DFT results

1. BaLaNi2P2 (P-3m1, No. 164): r²SCAN Vzz at the Ba nucleus -17.4 ×10²¹ V/m², quadrupole asymmetry parameter for barium 0.00, magnitude of the Ba quadrupole coupling constant 99.4 MHz, frequency of the uppermost Ba NQR line 49.7 MHz, Vzz at the La nucleus -6.28 ×10²¹ V/m², quadrupole asymmetry parameter for lanthanum 0.00
2. BaMgAlGe2 (I-4m2, No. 119): r²SCAN Vzz at the Ge nucleus -12.4 ×10²¹ V/m², quadrupole asymmetry parameter for germanium 0.79, magnitude of the Ge quadrupole coupling constant 58.9 MHz, frequency of the uppermost Ge NQR line 9.31 MHz